Relaxed structures from a DFT study of an O vacancy near the interface of amorphous Al2O3 on amorphous SiO2

They can include metastable forms and reference structures, such as a clean host or a free molecule. Learned potentials proposed many of the starting structures, and made any amorphous part.

A reaction's end (Al52H2O148Si35), relaxed in r2SCAN:
237
Lattice="11 0 0 0 11 0 0 0 24.3453" pbc="T T T"
Al 5.346 0.998 0.14
Al 2.486 2.904 0.147
Al 2.383 8.412 0.059
O 2.861 6.34 0.209
Si 7.111 7.412 0.248
O 1.033 1.944 0.369
Si 8.883 5.149 0.412
O 4.19 8.699 0.371
O 4.064 2.158 0.509
Al 5.976 4.813 0.581
O 2.386 10.292 0.606
Al 0.878 0.205 0.766
Al 10.501 2.799 0.847
O 7.63 4.344 1.131
O 9.423 1.526 1.175
O 6.051 6.539 1.176
Al 9.829 7.763 1.246
O 8.07 8.308 1.251
O 9.532 6.035 1.644
Al 3.834 9.999 1.632
O 5.13 0.188 1.744
O 1.847 7.993 1.701
O 2.62 3.694 1.772
Al 2.365 6.31 1.942
O 5.418 4.103 2.073
Al 4.155 2.943 2.186
O 10.899 3.531 2.401
O 0.61 10.843 2.509
Al 8.496 1.258 2.572
O 10.499 8.522 2.619
Al 7.39 9.086 2.841
O 7.483 10.828 2.79
O 1.167 5.526 2.949
Al 5.413 6.769 2.918
Al 1.244 9.172 2.895
Al 7.117 4.103 2.995
Al 10.302 5.138 2.991
O 5.775 8.461 2.951
O 7.072 2.265 3.096
Al 1.496 3.669 3.201
O 3.668 6.425 3.188
O 3.057 9.85 3.195
Al 5.915 0.856 3.271
O 4.408 1.984 3.635
O 8.742 4.381 3.679
Al 0.31 0.851 3.928
O 1.647 1.973 3.885
O 6.354 5.606 3.92
O 9.592 1.34 3.968
O 8.364 8.364 4.092
O 10.154 6.251 4.333
Al 10.18 7.979 4.346
O 2.741 4.053 4.437
O 0.968 8.52 4.528
Al 3.857 10.249 4.703
O 5.537 10.814 4.683
Al 3.008 5.739 4.789
Al 3.143 2.316 4.986
Al 9.118 5.168 5.348
Al 9.409 2.338 5.423
O 10.871 3.29 5.404
O 0.234 10.867 5.458
O 2.981 0.506 5.598
O 3.542 8.767 5.633
O 4.397 5.682 5.809
Al 6.208 5.917 5.754
Al 7.866 8.192 5.805
O 8.368 3.618 6.046
O 7.989 6.367 6.013
Al 1.853 8.295 5.991
O 1.981 6.557 6.146
O 7.96 10.012 6.119
Al 6.489 0.003 6.232
O 6.085 7.703 6.16
O 9.823 8.327 6.194
Al 9.681 10.389 6.469
Al 1.585 0.123 6.586
O 6.551 1.642 6.613
O 9.489 1.196 6.748
O 3.528 2.929 6.672
O 10.289 5.456 6.728
Al 4.706 8.478 6.912
Al 10.993 3.91 7.014
O 6.095 4.569 7.007
Al 7.11 3.146 7.149
Al 4.333 4.521 7.253
O 5.576 9.96 7.253
O 1.668 9.492 7.361
Al 9.815 6.891 7.623
O 1.266 1.429 7.699
O 1.562 4.21 7.666
Al 1.845 5.919 7.888
Al 2.523 2.777 8.238
O 10.113 10.456 8.218
Al 10.51 1.289 8.341
O 10.134 3.081 8.349
O 3.568 5.86 8.321
O 0.457 6.97 8.453
O 3.97 8.731 8.543
O 8.778 8.099 8.554
O 8.721 5.666 8.76
O 7.366 3.286 8.941
O 4.248 3.584 8.954
Al 2.404 9.375 9.028
Al 5.694 9.588 8.996
Al 9.002 4.008 9.345
Al 8.936 9.689 9.285
O 7.31 10.349 9.318
Al 7.734 6.969 9.399
O 6.204 7.887 9.599
O 5.042 0.131 9.663
Al 5.831 3.631 9.811
O 1.916 2.723 9.922
O 2.418 10.86 9.966
Al 3.712 5.31 10.111
O 1.751 5.453 10.09
O 10.849 1.034 10.192
Al 0.657 6.867 10.233
O 1.863 8.207 10.337
Al 6.659 0.66 10.446
O 5.592 5.266 10.374
Al 1.588 1.25 10.825
O 8.289 1.27 10.783
O 9.926 4.11 10.843
O 9.494 9.911 10.909
O 5.905 2.39 11.079
O 7.735 6.687 11.122
O 3.98 6.845 11.114
Al 4.031 10.837 11.071
Si 9.624 0.481 11.197
Al 1.451 3.977 11.221
Al 5.838 6.937 11.195
O 10.297 7.183 11.203
O 3.282 4.151 11.649
Si 2.939 7.984 11.622
O 3.727 9.317 11.824
O 5.839 10.899 11.876
O 7.689 3.91 12.042
O 3.095 0.969 12.062
Si 9.055 6.753 12.14
O 0.954 2.412 12.2
Si 9.219 4.45 12.307
Si 6.499 2.975 12.545
O 0.89 5.064 12.522
O 10.052 0.807 12.723
O 2.054 7.429 12.84
O 6.01 7.728 12.767
O 5.361 3.924 13.217
Si 3.745 4.019 13.22
Si 10.759 2.15 13.306
O 8.611 7.837 13.278
Si 6.161 0.203 13.43
O 9.825 3.449 13.431
O 6.88 1.679 13.455
Si 1.667 6.003 13.549
Si 3.307 1.082 13.692
Si 7.114 8.32 13.768
O 3.237 2.67 13.989
O 3.072 5.275 14.011
O 7.032 9.961 13.976
O 4.713 0.409 14.139
O 2.163 0.248 14.458
O 7.674 4.777 14.693
O 0.169 1.821 14.829
O 0.665 6.364 14.757
H 7.196 5.583 14.92
H 8.507 4.835 15.179
O 6.938 7.723 15.272
Si 1.062 0.695 15.56
O 0.218 10.438 16.087
Si 0.007 6.56 16.201
O 10.371 8.036 16.392
O 9.807 5.482 16.47
O 1.814 1.344 16.81
Si 6.84 7.889 16.872
Si 10.689 9.399 17.205
O 1.15 6.326 17.302
O 5.403 7.299 17.306
O 7.066 9.473 17.277
O 8.155 1.242 17.589
O 7.822 6.797 17.561
O 1.695 3.776 17.665
Si 8.851 5.585 17.801
O 3.197 8.34 17.93
O 8.214 4.077 17.998
O 9.43 10.01 17.991
Si 7.958 10.639 18.047
Si 1.861 2.248 18.122
Si 1.857 5.26 18.27
O 3.415 5.702 18.303
Si 4.202 7.13 18.334
O 0.716 9.059 18.39
Si 8.015 2.563 18.595
O 3.295 2.033 18.846
O 9.767 6.143 19.016
Si 2.191 9.026 18.985
O 0.744 1.742 19.208
O 6.527 2.329 19.23
O 2.632 10.533 19.261
O 7.289 10.803 19.526
O 1.105 5.238 19.715
Si 3.333 0.814 19.916
O 9.058 2.432 19.854
O 4.683 7.291 19.887
Si 6.341 0.982 20.141
O 4.838 0.435 20.211
Si 10.673 5.75 20.306
O 2.289 8.134 20.34
Si 0.802 1.422 20.815
O 9.696 4.711 21.055
Si 3.608 7.542 21.085
O 2.39 1.251 21.187
Si 9.578 3.14 21.233
O 10.972 0.133 21.294
O 0.005 6.812 21.437
O 0.082 2.64 21.589
O 6.64 1.347 21.655
O 3.32 6.205 21.93
O 4.253 8.647 22.07
O 9.935 8.981 22.109
O 8.569 2.834 22.451
Si 10.111 10.518 22.542
Si 0.017 7.885 22.63
O 8.674 0.222 22.736
Si 7.715 1.511 22.832
O 1.529 8.368 22.928
O 2.471 4.065 23.254
Si 3.403 5.367 23.309
Si 5.039 9.15 23.356
O 5.129 10.721 23.372
O 6.449 8.354 23.498
O 4.94 4.918 23.593
O 7.997 6.234 23.878
O 10.839 10.51 23.965
O 10.486 7.392 24.072
O 6.871 1.734 24.187
O 9.998 4.172 24.223

A reaction's end (Al52H2O148Si35), relaxed in r2SCAN:
237
Lattice="11 0 0 0 11 0 0 0 24.3453" pbc="T T T"
Al 2.386 8.381 0.056
Al 5.35 0.957 0.151
Al 2.498 2.871 0.152
O 2.867 6.302 0.209
Si 7.122 7.381 0.244
O 1.043 1.912 0.367
Si 8.893 5.119 0.417
O 4.194 8.659 0.359
O 4.075 2.125 0.518
Al 5.987 4.781 0.59
O 2.396 10.254 0.612
Al 0.889 0.173 0.764
Al 10.513 2.77 0.847
O 7.641 4.312 1.137
O 9.433 1.499 1.173
O 6.066 6.508 1.178
Al 9.841 7.729 1.242
O 8.083 8.281 1.242
Al 3.851 9.948 1.64
O 9.535 6.004 1.653
O 1.863 7.965 1.705
O 5.134 0.152 1.755
O 2.631 3.665 1.774
Al 2.377 6.281 1.941
O 5.428 4.076 2.085
Al 4.165 2.914 2.194
O 10.914 3.503 2.402
O 0.623 10.827 2.51
Al 8.502 1.234 2.567
O 10.51 8.502 2.608
Al 7.394 9.065 2.827
O 7.488 10.806 2.787
Al 5.431 6.749 2.917
O 5.773 8.447 2.921
Al 1.256 9.153 2.892
Al 7.124 4.078 3.005
Al 10.315 5.109 2.995
O 1.18 5.499 2.952
O 7.081 2.239 3.107
Al 1.511 3.648 3.204
O 3.687 6.401 3.18
O 3.065 9.825 3.204
Al 5.923 0.826 3.281
O 4.418 1.955 3.644
O 8.755 4.341 3.689
Al 0.322 0.84 3.926
O 1.659 1.959 3.897
O 6.372 5.59 3.928
O 9.6 1.321 3.963
O 8.361 8.35 4.083
O 10.152 6.238 4.32
Al 10.181 7.967 4.335
O 2.769 4.033 4.432
O 0.974 8.516 4.527
Al 3.861 10.239 4.712
O 5.545 10.787 4.701
Al 3.037 5.72 4.776
Al 3.158 2.302 4.997
Al 9.116 5.162 5.342
Al 9.4 2.351 5.395
O 10.87 3.292 5.395
O 0.252 10.87 5.46
O 2.994 0.499 5.615
O 3.562 8.767 5.657
O 4.411 5.674 5.817
Al 6.224 5.918 5.77
Al 7.872 8.199 5.806
O 8.006 6.371 6.016
Al 1.867 8.288 5.986
O 8.362 3.617 6.06
O 1.999 6.544 6.097
O 6.092 7.71 6.138
O 7.974 10.024 6.105
O 9.829 8.333 6.161
Al 6.493 10.992 6.255
Al 9.695 10.407 6.43
Al 1.595 0.118 6.604
O 6.531 1.637 6.608
O 9.487 1.219 6.731
O 3.533 2.929 6.687
O 10.283 5.446 6.717
Al 4.736 8.484 6.936
Al 10.982 3.904 7.009
O 6.1 4.564 7.02
Al 7.095 3.133 7.152
Al 4.343 4.519 7.264
O 5.628 9.941 7.313
O 1.706 9.483 7.367
Al 9.774 6.893 7.575
O 1.264 1.441 7.7
O 1.552 4.208 7.66
Al 1.845 5.919 7.819
Al 2.517 2.786 8.242
O 10.151 10.474 8.17
Al 10.504 1.303 8.321
O 3.547 5.849 8.326
O 10.128 3.1 8.374
O 0.482 6.987 8.355
O 8.768 8.136 8.485
O 4.021 8.686 8.585
O 8.722 5.699 8.755
O 7.342 3.266 8.96
O 4.244 3.587 8.98
Al 2.439 9.35 9.032
Al 5.777 9.544 9.062
Al 8.954 9.718 9.202
Al 8.95 4.047 9.297
O 7.357 10.432 9.328
O 5.07 0.065 9.743
Al 8.067 7.039 9.703
Al 5.816 3.634 9.847
O 6.387 7.929 9.771
O 1.899 2.727 9.927
O 2.416 10.856 9.945
Al 3.713 5.345 10.126
O 1.696 5.461 10.121
Al 0.601 6.888 10.13
O 10.801 1.026 10.18
O 1.824 8.2 10.34
O 5.582 5.248 10.455
Al 6.658 0.626 10.556
O 9.988 7.139 10.719
Al 1.553 1.235 10.797
O 9.53 9.846 10.835
O 9.642 4.124 10.897
O 8.271 1.207 11.016
O 5.91 2.403 11.139
O 3.978 6.875 11.091
Al 3.996 10.818 11.106
Si 9.639 0.395 11.226
Al 1.475 3.976 11.235
Al 5.903 6.926 11.276
O 7.79 6.653 11.398
Si 2.909 7.967 11.632
O 3.253 4.167 11.696
O 3.624 9.332 11.882
O 3.03 0.983 12.046
O 5.765 10.916 11.986
O 0.891 2.402 12.174
Si 9.239 7.313 12.245
O 7.483 4.026 12.405
Si 9.06 4.238 12.375
O 0.833 5.027 12.534
O 10.2 0.607 12.731
Si 6.354 2.934 12.662
O 2.028 7.389 12.847
O 5.828 7.713 12.865
H 10.513 7.724 12.883
O 9.289 5.731 13.128
O 8.363 8.369 13.146
Si 10.763 2.015 13.312
Si 3.606 3.996 13.294
O 9.698 3.206 13.408
O 5.197 3.795 13.388
Si 5.992 0.237 13.557
O 6.796 1.667 13.571
Si 1.605 5.986 13.554
Si 3.133 1.1 13.684
H 10.051 5.739 13.749
Si 6.905 8.394 13.838
O 2.957 2.677 13.999
O 2.982 5.271 14.082
O 4.546 0.548 14.203
O 6.667 9.978 14.25
O 2.019 0.178 14.395
O 0.532 6.271 14.74
O 0.119 1.779 14.865
O 6.984 7.664 15.289
Si 0.999 0.626 15.576
O 0.149 10.394 16.139
Si 10.959 6.486 16.236
O 10.36 7.973 16.429
O 9.759 5.418 16.468
O 1.832 1.261 16.785
Si 6.821 7.8 16.878
O 1.149 6.228 17.273
O 5.367 7.212 17.274
Si 10.653 9.334 17.253
O 7.028 9.378 17.335
O 8.129 1.147 17.618
O 7.778 6.712 17.605
O 1.671 3.685 17.67
Si 8.811 5.497 17.796
O 3.154 8.23 17.911
O 8.179 3.986 17.985
Si 1.855 2.154 18.11
O 9.393 9.915 18.054
Si 7.919 10.547 18.09
Si 1.841 5.171 18.268
O 3.4 5.607 18.308
Si 4.182 7.04 18.317
O 0.7 9.005 18.422
Si 7.995 2.482 18.606
O 3.284 1.958 18.849
O 9.745 6.043 19.012
Si 2.19 8.951 18.979
O 0.731 1.621 19.176
O 6.509 2.259 19.248
O 2.68 10.449 19.215
O 7.263 10.735 19.573
O 1.085 5.17 19.709
Si 3.325 0.735 19.916
O 9.046 2.377 19.862
O 4.676 7.228 19.864
Si 6.329 0.928 20.179
O 4.825 0.392 20.272
Si 10.655 5.683 20.307
O 2.295 8.085 20.347
Si 0.778 1.342 20.793
O 9.681 4.654 21.083
Si 3.623 7.495 21.078
O 2.357 1.137 21.174
Si 9.589 3.077 21.236
O 10.903 0.094 21.296
O 0.003 6.757 21.426
O 0.113 2.604 21.539
O 6.651 1.323 21.68
O 3.338 6.165 21.933
O 4.275 8.607 22.052
O 9.934 8.916 22.125
O 8.631 2.729 22.483
Si 0.026 7.823 22.628
Si 10.087 10.454 22.56
O 8.633 0.115 22.784
Si 7.725 1.443 22.863
O 1.535 8.32 22.924
O 2.484 4.026 23.254
Si 3.414 5.329 23.313
Si 5.047 9.112 23.347
O 5.134 10.684 23.376
O 6.457 8.317 23.493
O 4.95 4.88 23.602
O 8.009 6.201 23.878
O 10.848 10.47 23.967
O 10.508 7.33 24.077
O 6.879 1.69 24.213
O 10.01 4.146 24.227

A reaction's end (Al52H2O148Si35), relaxed in HSE06:
237
Lattice="11 0 0 0 11 0 0 0 24.3453" pbc="T T T"
Al 5.351 1.006 0.136
Al 2.371 8.421 0.071
Al 2.487 2.905 0.158
O 2.862 6.341 0.226
Si 7.104 7.416 0.271
O 1.029 1.952 0.379
Si 8.87 5.15 0.428
O 4.173 8.719 0.379
O 4.067 2.161 0.514
Al 5.968 4.825 0.599
O 2.359 10.297 0.616
Al 0.853 0.216 0.776
Al 10.497 2.801 0.862
O 7.618 4.354 1.148
O 9.439 1.517 1.203
O 6.042 6.545 1.194
Al 9.823 7.762 1.255
O 8.066 8.305 1.271
O 9.538 6.033 1.647
Al 3.813 10.027 1.626
O 5.126 0.198 1.743
O 1.848 7.996 1.713
O 2.621 3.682 1.783
Al 2.368 6.318 1.956
O 5.415 4.101 2.084
Al 4.155 2.939 2.193
O 10.902 3.537 2.409
O 0.603 10.85 2.522
Al 8.494 1.257 2.587
O 10.502 8.521 2.622
O 7.476 10.83 2.797
Al 5.414 6.769 2.938
Al 7.391 9.088 2.857
Al 1.241 9.18 2.899
Al 7.112 4.105 3.005
Al 10.303 5.138 2.997
O 1.172 5.524 2.953
O 5.787 8.452 2.977
O 7.07 2.265 3.099
Al 1.498 3.674 3.207
O 3.669 6.427 3.201
O 3.055 9.865 3.195
Al 5.911 0.858 3.273
O 4.401 1.981 3.64
O 8.739 4.386 3.682
Al 0.306 0.858 3.939
O 1.638 1.983 3.902
O 6.349 5.599 3.93
O 9.587 1.341 3.982
O 8.375 8.376 4.101
O 10.153 6.253 4.332
O 2.744 4.055 4.441
Al 10.182 7.98 4.352
O 0.966 8.528 4.533
Al 3.854 10.264 4.703
O 5.534 10.824 4.689
Al 3.014 5.738 4.797
Al 3.137 2.32 4.991
Al 9.119 5.17 5.349
Al 9.406 2.348 5.428
O 10.857 3.31 5.402
O 0.232 10.87 5.465
O 2.975 0.513 5.601
O 3.546 8.781 5.631
O 4.399 5.687 5.819
Al 6.21 5.918 5.76
Al 7.874 8.192 5.809
O 8.365 3.624 6.049
O 7.987 6.368 6.009
Al 1.861 8.304 5.99
O 1.989 6.567 6.146
O 7.962 10.013 6.121
Al 6.494 0.005 6.236
O 6.092 7.704 6.167
O 9.821 8.326 6.198
Al 9.679 10.398 6.468
Al 1.581 0.126 6.592
O 6.564 1.641 6.615
O 9.493 1.204 6.746
O 3.521 2.935 6.677
O 10.287 5.464 6.728
Al 4.714 8.489 6.904
Al 10.981 3.915 7.014
O 6.09 4.564 7.002
Al 7.108 3.148 7.149
Al 4.332 4.521 7.258
O 5.583 9.963 7.258
O 1.676 9.494 7.363
Al 9.816 6.892 7.628
O 1.264 1.435 7.699
O 1.551 4.212 7.664
Al 1.842 5.919 7.882
Al 2.515 2.786 8.236
O 10.106 10.466 8.213
Al 10.508 1.296 8.335
O 10.125 3.085 8.346
O 3.558 5.851 8.322
O 0.458 6.959 8.46
O 3.977 8.727 8.533
O 8.784 8.102 8.556
O 8.72 5.675 8.754
O 7.362 3.296 8.938
O 4.251 3.586 8.956
Al 2.414 9.368 9.029
Al 5.697 9.577 8.998
Al 8.994 4.018 9.336
Al 8.937 9.693 9.28
O 7.308 10.335 9.327
Al 7.742 6.976 9.402
O 6.208 7.878 9.598
O 5.044 0.113 9.671
Al 5.832 3.628 9.815
O 1.926 2.719 9.922
O 2.42 10.852 9.966
Al 3.714 5.303 10.106
O 1.754 5.444 10.101
O 10.85 1.035 10.181
Al 0.66 6.854 10.239
O 1.868 8.196 10.331
O 5.59 5.261 10.374
Al 6.657 0.642 10.454
Al 1.589 1.245 10.816
O 8.287 1.251 10.774
O 9.897 4.112 10.837
O 9.51 9.909 10.895
O 5.911 2.38 11.076
O 7.738 6.681 11.119
O 3.984 6.838 11.105
Al 4.027 10.825 11.072
Si 9.628 0.476 11.184
Al 1.474 3.97 11.228
Al 5.839 6.928 11.188
O 10.299 7.17 11.21
Si 2.941 7.971 11.614
O 3.292 4.144 11.652
O 3.724 9.304 11.816
O 5.828 10.893 11.881
O 3.089 0.952 12.063
O 7.679 3.899 12.059
Si 9.053 6.744 12.14
O 0.955 2.404 12.188
Si 9.209 4.439 12.303
Si 6.495 2.957 12.547
O 0.897 5.05 12.526
O 10.056 0.802 12.706
O 2.062 7.411 12.831
O 6.008 7.712 12.76
O 5.359 3.899 13.222
Si 3.747 4.006 13.224
Si 10.76 2.142 13.291
O 8.6 7.822 13.277
Si 6.153 0.19 13.433
O 9.829 3.439 13.417
O 6.874 1.661 13.455
Si 1.674 5.99 13.547
Si 3.305 1.07 13.69
Si 7.104 8.305 13.764
O 3.234 2.657 13.982
O 3.075 5.261 14.013
O 7.019 9.944 13.971
O 4.708 0.4 14.142
O 2.165 0.239 14.459
O 7.678 4.754 14.716
O 0.166 1.806 14.811
O 0.677 6.36 14.754
H 7.2 5.559 14.93
H 8.511 4.819 15.194
O 6.92 7.713 15.267
Si 1.064 0.695 15.552
O 0.235 10.441 16.097
Si 0.021 6.561 16.197
O 10.396 8.039 16.387
O 9.817 5.491 16.468
O 1.814 1.37 16.787
Si 6.839 7.887 16.866
Si 10.703 9.399 17.207
O 1.162 6.324 17.293
O 5.407 7.305 17.322
O 7.079 9.469 17.26
O 7.822 6.794 17.545
O 8.159 1.239 17.57
O 1.694 3.783 17.68
Si 8.853 5.587 17.791
O 3.204 8.334 17.943
O 8.218 4.078 17.976
O 9.437 10.01 17.977
Si 7.965 10.638 18.027
Si 1.865 2.252 18.11
Si 1.859 5.268 18.275
O 3.417 5.703 18.312
Si 4.207 7.127 18.347
O 0.724 9.059 18.396
Si 8.02 2.564 18.569
O 3.3 2.033 18.824
O 9.754 6.146 19.013
Si 2.199 9.027 18.992
O 0.755 1.73 19.189
O 6.536 2.33 19.207
O 2.64 10.534 19.249
O 7.287 10.804 19.498
O 1.096 5.263 19.711
O 9.065 2.44 19.822
Si 3.336 0.82 19.896
O 4.685 7.281 19.899
Si 6.344 0.984 20.113
O 4.841 0.445 20.186
Si 10.662 5.761 20.302
O 2.305 8.148 20.352
Si 0.81 1.427 20.797
O 9.691 4.712 21.041
Si 3.616 7.541 21.097
O 2.396 1.259 21.165
Si 9.582 3.14 21.203
O 10.977 0.15 21.294
O 10.985 6.815 21.442
O 0.09 2.655 21.55
O 6.644 1.338 21.627
O 3.324 6.21 21.947
O 4.265 8.641 22.081
O 9.948 8.994 22.095
O 8.578 2.818 22.418
Si 10.115 10.528 22.533
Si 0.006 7.889 22.633
O 8.673 0.219 22.722
Si 7.715 1.506 22.803
O 1.519 8.354 22.944
O 2.476 4.07 23.271
Si 3.404 5.372 23.325
Si 5.034 9.156 23.37
O 5.117 10.725 23.379
O 6.442 8.365 23.53
O 4.938 4.926 23.61
O 7.981 6.235 23.899
O 10.835 10.526 23.956
O 10.457 7.41 24.071
O 6.874 1.732 24.157
O 9.967 4.159 24.237

A reaction's end (Al52H2O148Si35), relaxed in HSE06:
237
Lattice="11 0 0 0 11 0 0 0 24.3453" pbc="T T T"
Al 5.359 1.006 0.132
Al 2.392 8.41 0.059
Al 2.51 2.921 0.151
O 2.886 6.348 0.213
Si 7.124 7.419 0.274
O 1.058 1.964 0.378
Si 8.889 5.149 0.424
O 4.192 8.714 0.367
O 4.086 2.171 0.515
Al 5.995 4.828 0.605
O 2.379 10.292 0.603
Al 0.881 0.223 0.751
Al 10.519 2.804 0.854
O 9.455 1.525 1.189
O 7.642 4.351 1.154
O 6.065 6.548 1.201
Al 9.839 7.761 1.25
O 8.085 8.305 1.275
O 9.553 6.032 1.647
Al 3.83 10.022 1.615
O 5.136 0.2 1.739
O 1.873 7.998 1.708
O 2.648 3.707 1.774
Al 2.394 6.319 1.95
O 5.438 4.111 2.093
Al 4.175 2.95 2.192
O 10.925 3.537 2.405
O 0.621 10.864 2.498
Al 8.503 1.259 2.565
O 10.515 8.534 2.609
O 7.488 10.834 2.788
O 1.188 5.531 2.941
Al 5.441 6.771 2.945
Al 7.403 9.091 2.858
Al 1.258 9.193 2.881
Al 7.132 4.106 3.009
Al 10.326 5.138 2.992
O 5.797 8.459 2.975
O 7.085 2.267 3.097
Al 1.525 3.69 3.197
O 3.695 6.427 3.203
O 3.068 9.884 3.184
Al 5.924 0.864 3.264
O 4.416 1.993 3.639
O 8.766 4.365 3.692
Al 0.322 0.886 3.905
O 1.658 2.003 3.893
O 6.378 5.603 3.946
O 9.598 1.354 3.96
O 8.38 8.38 4.103
O 10.162 6.26 4.319
Al 10.194 7.989 4.335
O 2.768 4.067 4.44
O 0.985 8.538 4.512
Al 3.864 10.287 4.692
O 5.545 10.849 4.69
Al 3.055 5.743 4.801
Al 3.151 2.336 4.996
Al 9.138 5.18 5.343
Al 9.402 2.391 5.383
O 10.866 3.324 5.414
O 0.246 10.899 5.425
O 2.984 0.531 5.6
O 3.561 8.792 5.605
O 4.429 5.681 5.841
Al 6.239 5.924 5.784
Al 7.907 8.211 5.832
O 8.019 6.378 6.026
Al 1.875 8.316 5.967
O 8.371 3.649 6.064
O 2.014 6.577 6.127
O 7.967 10.049 6.103
Al 6.497 0.041 6.24
O 6.116 7.714 6.172
O 9.848 8.35 6.154
Al 9.689 10.452 6.378
Al 1.58 0.141 6.575
O 9.497 1.259 6.713
O 6.572 1.671 6.654
O 3.525 2.952 6.697
O 10.303 5.46 6.719
Al 4.729 8.509 6.876
Al 10.951 3.9 7.047
O 6.119 4.589 7.063
Al 7.145 3.167 7.2
O 5.573 9.994 7.244
Al 4.354 4.521 7.291
O 1.68 9.506 7.336
Al 9.798 6.875 7.599
O 1.249 1.448 7.684
O 1.528 4.21 7.68
Al 1.831 5.918 7.838
O 10.091 10.468 8.108
Al 2.499 2.791 8.243
Al 10.488 1.298 8.311
O 3.531 5.829 8.341
O 10.117 3.107 8.435
O 0.451 6.95 8.44
O 8.644 8.081 8.366
O 3.976 8.73 8.495
O 8.748 5.687 8.787
O 7.389 3.296 9.007
O 4.264 3.582 8.997
Al 2.416 9.361 8.999
Al 5.672 9.589 8.983
Al 8.876 9.665 9.078
O 7.289 10.358 9.283
Al 8.997 4.061 9.448
Al 7.692 6.974 9.356
O 6.171 7.892 9.585
O 5.055 0.08 9.751
O 1.91 2.691 9.931
Al 5.841 3.622 9.863
O 2.428 10.828 9.956
O 10.82 0.945 10.111
Al 3.704 5.293 10.13
O 1.73 5.415 10.158
Al 0.671 6.852 10.218
O 1.888 8.181 10.282
O 5.607 5.264 10.407
Al 6.68 0.558 10.565
O 9.577 9.654 10.638
Al 1.555 1.186 10.785
O 8.333 0.938 11.02
Si 9.73 0.157 11.13
O 6 2.399 11.147
O 9.678 4.199 11.058
O 3.982 6.833 11.111
O 7.74 6.771 11.088
Al 4.005 10.795 11.126
Al 5.837 6.956 11.207
O 10.314 7.19 11.161
Al 1.5 3.919 11.273
Si 2.91 7.947 11.603
O 3.294 4.121 11.683
O 3.667 9.283 11.87
O 5.757 10.91 11.985
O 3.056 0.943 12.072
Si 9.01 7.13 12.078
O 0.915 2.295 12.159
O 7.534 4.06 12.447
O 10.555 0.165 12.54
Si 9.144 3.948 12.583
O 0.899 4.913 12.602
Si 6.396 2.97 12.673
O 1.963 7.345 12.741
O 5.986 7.748 12.777
O 9.404 2.392 12.912
H 9.135 6.037 12.997
O 8.524 8.352 13.04
Si 10.776 1.656 13.153
Si 3.64 4.009 13.289
O 5.233 3.843 13.365
Si 6.026 0.241 13.545
O 6.768 1.688 13.587
Si 1.608 5.967 13.556
Si 3.186 1.09 13.703
Si 7.054 8.424 13.766
O 3.036 2.672 13.998
O 9.589 4.582 14.019
O 3.031 5.3 14.052
O 4.581 0.478 14.223
O 6.823 10.007 14.156
O 2.068 0.208 14.451
O 0.013 1.641 14.748
H 9.77 3.928 14.697
O 0.665 6.434 14.763
O 7.067 7.711 15.222
Si 0.986 0.641 15.572
Si 0.012 6.548 16.215
O 0.23 10.38 16.179
O 10.336 8.002 16.447
O 9.882 5.427 16.529
O 1.712 1.431 16.744
Si 6.888 7.843 16.815
O 5.421 7.31 17.242
O 1.198 6.355 17.279
Si 10.684 9.338 17.282
O 7.123 9.419 17.263
O 7.813 6.724 17.528
O 8.174 1.193 17.594
O 1.715 3.813 17.671
Si 8.861 5.539 17.787
O 3.242 8.356 17.937
O 8.22 4.026 17.959
Si 1.841 2.276 18.087
O 9.449 9.978 18.078
Si 7.969 10.591 18.056
Si 1.88 5.298 18.265
O 3.442 5.723 18.304
Si 4.25 7.14 18.306
O 0.728 8.972 18.441
Si 8.025 2.527 18.58
O 3.285 2.003 18.764
O 9.722 6.116 19.037
Si 2.218 9.004 18.996
O 0.739 1.772 19.182
O 6.535 2.3 19.206
O 2.598 10.531 19.237
O 7.258 10.768 19.511
O 1.108 5.284 19.698
O 9.061 2.43 19.842
Si 3.318 0.815 19.863
O 4.749 7.284 19.858
Si 6.328 0.96 20.116
O 4.819 0.439 20.174
Si 10.67 5.76 20.3
O 2.364 8.129 20.352
Si 0.802 1.425 20.78
O 2.393 1.276 21.134
O 9.732 4.701 21.069
Si 3.689 7.528 21.068
O 10.99 0.123 21.247
Si 9.579 3.135 21.219
O 10.996 6.825 21.431
O 6.629 1.32 21.63
O 0.072 2.615 21.582
O 3.392 6.205 21.93
O 4.321 8.63 22.061
O 9.949 8.993 22.104
O 8.549 2.838 22.42
Si 10.131 10.534 22.505
Si 0.017 7.889 22.628
O 8.695 0.238 22.693
Si 7.713 1.506 22.794
O 1.529 8.356 22.939
O 2.503 4.08 23.259
Si 3.438 5.377 23.315
Si 5.058 9.155 23.362
O 5.118 10.725 23.378
O 6.471 8.376 23.537
O 4.966 4.921 23.618
O 7.994 6.233 23.901
O 10.863 10.558 23.922
O 10.473 7.405 24.068
O 6.888 1.717 24.16
O 9.988 4.163 24.232
